Computed values

When Be6Al6C3Se5S4 (space group P2, no. 3) is calculated with r2SCAN meta-GGA, the incompressibility is 98 GPa.

We ran r2SCAN meta-GGA on RbMo2O4 (space group P1, no. 1) and found that its incompressibility is 102 GPa.

We ran r2SCAN+U on Na2CuAuO4 (space group P2/m, no. 10) and found that its incompressibility is 73 GPa.

We ran r2SCAN meta-GGA on LiIr2SnSi2 (space group P63/mmc) and found that its incompressibility is 164 GPa.